formula & case & theory & remark & lg(k/s⁻¹), adsorbed state → TS, at 100 °C & lg(k/s⁻¹), adsorbed state → TS, at 200 °C & lg(k/s⁻¹), adsorbed state → TS, at 300 °C & lg(k/s⁻¹), adsorbed state → TS, at 400 °C \\
\hline
hydroxylated α-cristobalite SiO$_2$(101) with 4.9 single silanols per nm² & reaction O-VCl3* + H2O + H2O → O-VCl2(OH)* + HCl + H2O (co-reactant's ligand exchange; following O-H* + VCl4 → O-VCl3* + HCl; the grafted V is bonded to one O and one OH of the surface), 1.63 nm² surface cell & transition-state theory on r²SCAN+rVV10 & this method missed its lab check on barriers; the products lie above the transition state & 2.5 & 4.5 & 5.8 & 6.8 \\